At the r2SCAN+rVV10 level, amorphous Si₃₀.₈Sr₃.₈O₆₅.₄ (remark: a learned potential made the glass) shows a κ_min (Cahill-Pohl, 300 K) of 0.97 W/mK, a Cahill-Pohl minimum thermal conductivity at high temperature of 1.1 W/mK, a longitudinal sound speed c_L of 5.42 km/s and a v_T of 3.28 km/s.
According to r2SCAN+rVV10, amorphous Hf₃₀.₈Zr₇.₇O₃₀.₈N₃₀.₈ (remark: a learned potential made the glass) has a κ_min (Cahill-Pohl, 300 K) of 0.92 W/mK, a Cahill-Pohl minimum thermal conductivity at high temperature of 1.0 W/mK, a longitudinal sound speed c_L of 4.99 km/s and a v_T of 2.54 km/s.
According to r2SCAN+rVV10, amorphous La₁₇.₄Nb₁₆.₁O₆₆.₄ (remark: a learned potential made the glass) has a κ_min (Cahill-Pohl, 300 K) of 0.77 W/mK, a Cahill-Pohl minimum thermal conductivity at high temperature of 0.84 W/mK, a longitudinal sound speed c_L of 4.61 km/s and a v_T of 2.30 km/s.
According to r2SCAN+rVV10, amorphous germanium-antimony-tellurium-sulfur (5 at.% Ge, 27 at.% Sb, 56 at.% Te and 12 at.% S) (remark: a learned potential made the glass; its conductivities tend to be high) has a κ_min (Cahill-Pohl, 300 K) of 0.24 W/mK, a Cahill-Pohl minimum thermal conductivity at high temperature of 0.25 W/mK, a longitudinal sound speed c_L of 2.26 km/s and a v_T of 1.18 km/s.
According to r2SCAN+rVV10, amorphous IGTO (Sn:In:Ga = 65:25:10) (remark: a learned potential made the glass) has a κ_min (Cahill-Pohl, 300 K) of 0.96 W/mK, a Cahill-Pohl minimum thermal conductivity at high temperature of 1.1 W/mK, a longitudinal sound speed c_L of 5.21 km/s and a v_T of 2.70 km/s.
At the r2SCAN+rVV10 level, amorphous germanium-tellurium-sulfur (50 at.% Ge, 23 at.% Te and 27 at.% S) (remark: a learned potential made the glass; its conductivities tend to be high) shows a κ_min (Cahill-Pohl, 300 K) of 0.38 W/mK, a Cahill-Pohl minimum thermal conductivity at high temperature of 0.39 W/mK, a longitudinal sound speed c_L of 2.95 km/s and a v_T of 1.65 km/s.
At the r2SCAN+rVV10 level, amorphous Si₃₁.₉B₁.₇O₆₆.₄ (remark: a learned potential made the glass) shows a κ_min (Cahill-Pohl, 300 K) of 1.0 W/mK, a Cahill-Pohl minimum thermal conductivity at high temperature of 1.2 W/mK, a longitudinal sound speed c_L of 5.72 km/s and a v_T of 3.44 km/s.
According to r2SCAN+rVV10, amorphous Ti92La8 oxide (remark: a learned potential made the glass) has a κ_min (Cahill-Pohl, 300 K) of 1.2 W/mK, a Cahill-Pohl minimum thermal conductivity at high temperature of 1.4 W/mK, a longitudinal sound speed c_L of 6.24 km/s and a v_T of 3.25 km/s.
At the r2SCAN+rVV10 level, amorphous Ti₂₀.₅Zr₈.₅Al₅.₁O₆₅.₈ (remark: a learned potential made the glass) shows a κ_min (Cahill-Pohl, 300 K) of 1.2 W/mK, a Cahill-Pohl minimum thermal conductivity at high temperature of 1.5 W/mK, a longitudinal sound speed c_L of 6.47 km/s and a v_T of 3.44 km/s.
According to r2SCAN+rVV10, amorphous germanium-tellurium-selenium (37 at.% Ge, 56 at.% Te and 7 at.% Se) (remark: a learned potential made the glass; its conductivities tend to be high) has a κ_min (Cahill-Pohl, 300 K) of 0.27 W/mK, a Cahill-Pohl minimum thermal conductivity at high temperature of 0.28 W/mK, a longitudinal sound speed c_L of 2.40 km/s and a v_T of 1.33 km/s.
According to r2SCAN+rVV10, amorphous Si46H27C14N13 at 2.032 g/cm³ (remark: a learned potential made the glass) has a κ_min (Cahill-Pohl, 300 K) of 1.2 W/mK, a Cahill-Pohl minimum thermal conductivity at high temperature of 1.5 W/mK, a longitudinal sound speed c_L of 6.99 km/s and a v_T of 4.22 km/s.
According to r2SCAN+rVV10, amorphous C57B35Si8 at 2.946 g/cm³ (remark: a learned potential made the glass; the glass is under strong stress) has a κ_min (Cahill-Pohl, 300 K) of 1.9 W/mK, a Cahill-Pohl minimum thermal conductivity at high temperature of 4.3 W/mK, a longitudinal sound speed c_L of 13.4 km/s and a v_T of 7.78 km/s.
At the r2SCAN+rVV10 level, amorphous Hf₂₉.₄Al₆.₅O₅₅.₁N₉ (remark: a learned potential made the glass) shows a κ_min (Cahill-Pohl, 300 K) of 0.98 W/mK, a Cahill-Pohl minimum thermal conductivity at high temperature of 1.1 W/mK, a longitudinal sound speed c_L of 5.18 km/s and a v_T of 2.71 km/s.
According to r2SCAN+rVV10, amorphous Ti₇.₄Ta₇.₁Te₁₇.₇O₆₇.₈ (remark: a learned potential made the glass) has a κ_min (Cahill-Pohl, 300 K) of 0.69 W/mK, a Cahill-Pohl minimum thermal conductivity at high temperature of 0.73 W/mK, a longitudinal sound speed c_L of 3.68 km/s and a v_T of 2.09 km/s.
At the r2SCAN+rVV10 level, amorphous C63H22Si8N7 at 1.987 g/cm³ (remark: a learned potential made the glass) shows a κ_min (Cahill-Pohl, 300 K) of 1.7 W/mK, a Cahill-Pohl minimum thermal conductivity at high temperature of 2.5 W/mK, a longitudinal sound speed c_L of 9.03 km/s and a v_T of 5.19 km/s.
According to r2SCAN+rVV10, amorphous SiB₁.₆₆₇C₂.₀₉₅ (2.629 g/cm3) (remark: a learned potential made the glass) has a κ_min (Cahill-Pohl, 300 K) of 1.7 W/mK, a Cahill-Pohl minimum thermal conductivity at high temperature of 3.1 W/mK, a longitudinal sound speed c_L of 11.4 km/s and a v_T of 6.75 km/s.